crystal, space group, case, functional, substitutional energy [eV]
HfTiSi₄, "P2/c, no. 13", "Nb_Ti, 1/4 substitution", PET-MAD-S 1.6 (machine-learned potential), -0.16